Computed values

Q: What does r²SCAN give for the neutral point defect V_N in TaWCN (No. 187) (32-atom supercell, elemental reference states)?
A: The ΔE_f is 4.1 eV.